At the PBEsol ΔSCF on r2SCAN+rVV10 geometries level, a C atom (in C2H3O2, which has no bond to the surface; bonded to 3 H and C) of reacted acetic acid (split into C2H3O2 (with no bond to the surface) and H (on N)) on AlN(10-10), with one NH2 on each top Al and one H on each top N (coverage 1.08 per nm²) (remark: not checked against measurements; other products may be lower) shows a C 1s BE shift (reference: C attached to C and 3 H in AcOH vapor) of -2.46 eV.